{"compound": "In2AgHf", "space_group": "P4/mmm, tetragonal", "method": "DFT (r2SCAN)", "computed band gap with spin-orbit coupling [eV]": 0.00}